{"formula": "TiNiPtIn", "sg": "F-43m, no. 216", "xc": "r²SCAN", "CIE 1976 lightness": 75, "CIELAB a*": 3, "color parameter b*": -2, "C*_ab": 4}
{"formula": "BaCa2Ga2Ge2", "sg": "Immm, no. 71", "xc": "r²SCAN", "EFG tensor eigenvalue V_zz for Ge [×10²¹ V/m²]": 4.90, "germanium electric field gradient (EFG) asymmetry parameter": 0.29, "modulus of the germanium nuclear quadrupole coupling e²Qq/h [MHz]": 23.2, "frequency of the uppermost Ge NQR line [MHz]": 3.84}
{"formula": "Co3O2(BO3) ludwigite", "xc": "r²SCAN+U", "volume magnetization μ_0M [T]": 0.42}
{"formula": "La4InSn3", "sg": "Pmm2", "xc": "r²SCAN", "volume scaling exponent of the magnetic moment": -0.83, "bulk modulus B [GPa]": 56.4}
{"formula": "TlGdSiS4", "sg": "P21", "xc": "r²SCAN+rVV10 shifted to the HSE06 gap", "refractive index for 589 nm light polarised at an angle of 33° to the a-axis": 2.48, "refractive index n_b at 589 nm": 2.50, "n (λ = 589 nm, E at 15° to c)": 2.53}
{"formula": "Sc2NiGe2", "sg": "C2/m", "xc": "r²SCAN", "magnetization M [μ_B/atom]": 0.1}
{"formula": "LiFeMoO4Cl", "sg": "P21/m, no. 11", "xc": "r²SCAN+U", "rate of change of the band gap with pressure [meV/GPa]": -62.0, "theoretical slope of E_g versus the natural logarithm of volume [eV]": 3.40, "theoretical slope of the minimum direct gap vs. ln(V/V_0) [eV]": 3.37, "volume scaling exponent of the magnetic moment": 0.06, "bulk modulus B [GPa]": 54.8}
{"formula": "Cu(AsF6)F", "sg": "Imma", "xc": "r²SCAN", "magnetization M [μ_B/atom]": 0.0}
{"formula": "Rh3PtSn4", "sg": "Pm, no. 6", "xc": "r²SCAN", "Rh 4d orbital occupancy per atom": 8.5, "centroid of the occupied Rh 4d PDOS (E_F = 0) [eV]": -2.43, "Pt 5d orbital occupancy per atom": 9.0, "centroid of the occupied Pt 5d PDOS (E_F = 0) [eV]": -3.66, "Sn 5s orbital occupancy per atom": 1.4, "centroid of the occupied Sn 5s PDOS (E_F = 0) [eV]": -7.67}
{"formula": "Hf2Ni2Sn", "sg": "P4/mbm, no. 127", "xc": "r²SCAN", "remark": "metallic, and in good metals electrons carry most of the heat", "K/G": 2.08, "speed of sound (longitudinal) [km/s]": 4.63, "v_t [km/s]": 2.51, "Debye sound velocity v_D [km/s]": 2.80, "Debye temperature (Θ_D) [K]": 326, "glass limit of κ_lat [W/m·K]": 0.82}
{"formula": "PbCrReO6", "sg": "P312", "xc": "r²SCAN+U", "m_e* [m0]": 1.90}
{"formula": "Na4CdSi2Se6", "sg": "C2, no. 5", "xc": "r²SCAN", "average QTAIM charge of Na [e]": 0.86, "average QTAIM charge of Cd [e]": 0.92, "average QTAIM charge of Si [e]": 1.69, "average QTAIM charge of Se [e]": -1.29}